* gaseous GaFCl, name: chlorofluorogallium: ωB97X-D3(BJ) internuclear separation R(Ga–F) 1.761 Å, internuclear separation R(Ga–Cl) 2.152 Å, Cl–Ga–F angle 117 °
* encounter complex for gas-phase conversion of GaF3 and Al(CH3)2Cl into GaClF2 and Al(CH3)2F by ligand exchange, in the singlet electronic state: ωB97X-D3(BJ) Ga-F internuclear distance for the bond broken in going from reactants to products 1.98 Å, Mayer bond index of the Ga-F bond that the reaction cleaves 0.40, Al-Cl internuclear distance for the bond broken in going from reactants to products 2.09 Å, Mayer bond index of the Al-Cl bond that the reaction cleaves 1.21, distance between the Ga and Cl atoms that become bonded in the reaction 4.15 Å, Ga-Cl Mayer bond order (bond formed by the reaction) 0.00
* gaseous GaF3(OMe2): PBE0-D3(BJ) central-atom-to-ligand Ga-F distance 1.746 Å, central-atom-to-ligand Ga-O distance 1.998 Å, intrinsic atomic orbital charge on the central Ga 1.49 e, Q_Bader of the central Ga 2.10 e
* gaseous GaFBr, name: bromofluorogallium: ωB97X-D3(BJ) internuclear separation R(Ga–F) 1.762 Å, internuclear separation R(Ga–Br) 2.299 Å, Br–Ga–F angle 118 °
* gaseous GaF3(CO)⁻, doublet, anion of: carbonyltrifluorogallium: ωB97X-D3(BJ) Ga–F distance (center to ligand) 1.800 Å, internuclear separation R(Ga–C) 2.070 Å, minimum bond angle θ(C–Ga–F) 107 °, largest angle subtended at Ga by C and F 116 °, F-Ga-F bond angle (min.) 108 °, largest F–Ga–F bond angle 109 °
* gaseous GaF2Cl⁻, doublet, anion of: chlorodifluorogallium: ωB97X-D3(BJ) Ga–F distance (center to ligand) 1.820 Å, internuclear separation R(Ga–Cl) 2.269 Å, Cl–Ga–F angle 107 °, F–Ga–F angle 106 °
* bimolecular gas-phase exchange GaF3 + AlCl3 → GaClF2 + AlCl2F: ωB97X-D3(BJ) length of the reacting Ga–F bond in the first reactant 1.73 Å, Mayer bond order (MBO) of the reactive Ga–F bond in the first reactant 1.06, Hirshfeld charge q_Ga in reactant 1 0.83 e, second reactant's reacting Al–Cl bond length 2.07 Å, Mayer bond order of the reacting Al-Cl bond in the second reactant 1.27, Hirshfeld charge on Al in the second reactant 0.54 e
* bimolecular gas-phase exchange GaF3 + Al(CH3)2Cl → GaClF2 + Al(CH3)2F: ωB97X-D3(BJ) length of the reacting Ga–F bond in the first reactant 1.73 Å, Mayer bond order (MBO) of the reactive Ga–F bond in the first reactant 1.06, Hirshfeld charge q_Ga in reactant 1 0.83 e, second reactant's reacting Al–Cl bond length 2.11 Å, Mayer bond order of the reacting Al-Cl bond in the second reactant 1.14, Hirshfeld charge on Al in the second reactant 0.58 e
* the transition state of the gas-phase abstraction GaF3 + SiH3 → GaF2 + SiH3F, doublet path: ωB97X-D3(BJ) Ga···F separation in the bond undergoing cleavage 1.84 Å, Mayer bond order (MBO) of the Ga–F bond being broken 0.71, incipient Si–F bond distance 2.24 Å, Mayer bond order (MBO) of the Si–F bond being formed 0.28
* gaseous GaF3⁻, doublet, anion of: gallium trifluoride: ωB97X-D3(BJ) Ga–F distance (center to ligand) 1.826 Å, F–Ga–F angle 107 °
* intermediate in the gas-phase ligand-exchange reaction GaF3 + AlCl3 → GaClF2 + AlCl2F, singlet spin state, old bonds retained alongside the new: ωB97X-D3(BJ) Ga-F internuclear distance for the bond broken in going from reactants to products 1.93 Å, Mayer bond index of the Ga-F bond that the reaction cleaves 0.48, Al-Cl internuclear distance for the bond broken in going from reactants to products 2.29 Å, Mayer bond index of the Al-Cl bond that the reaction cleaves 0.68, distance between the Ga and Cl atoms that become bonded in the reaction 2.26 Å, Ga-Cl Mayer bond order (bond formed by the reaction) 0.67
* gaseous GaFI2⁺, doublet, cation of: fluorodiiodogallium: ωB97X-D3(BJ) internuclear separation R(Ga–F) 1.701 Å, Ga–I distance (center to ligand) 2.460 Å, F–Ga–I angle 138 °, I–Ga–I angle 85 °
* the reactant complex of the gas-phase ligand exchange GaF3 + SiH2Cl2 → GaClF2 + SiH2ClF, singlet: ωB97X-D3(BJ) Ga-F internuclear distance for the bond broken in going from reactants to products 1.77 Å, Mayer bond index of the Ga-F bond that the reaction cleaves 0.87, Si-Cl internuclear distance for the bond broken in going from reactants to products 2.13 Å, Mayer bond index of the Si-Cl bond that the reaction cleaves 0.92, distance between the Ga and Cl atoms that become bonded in the reaction 2.42 Å, Ga-Cl Mayer bond order (bond formed by the reaction) 0.41
* gaseous GaF3, name: gallium trifluoride: ωB97X-D3(BJ) Ga–F distance (center to ligand) 1.729 Å, F–Ga–F angle 120 °
* complex formed between GaF3 and SiH3 prior to the gas-phase abstraction yielding GaF2 and SiH3F, 2S+1 = 2: ωB97X-D3(BJ) Ga-F internuclear distance for the bond broken in going from reactants to products 1.75 Å, Mayer bond index of the Ga-F bond that the reaction cleaves 0.99, distance between the Si and F atoms that become bonded in the reaction 3.37 Å, Si-F Mayer bond order (bond formed by the reaction) 0.03